First-principles data

Crystal & Symmetry & Theory & C$_{46}$ [GPa] \\
\hline
CaMn2O6 & C2/m & r2SCAN+U & 15.6 \\
La$_3$Si$_2$O$_7$Cl$_3$ & #4 & r2SCAN & -3.1 \\